Within DFT (r2SCAN), BeCoFeV in F-43m is found to have a hull distance of 41 meV/atom, an E_coh of 4.65 eV/atom and a ρ of 7.23 g/cc.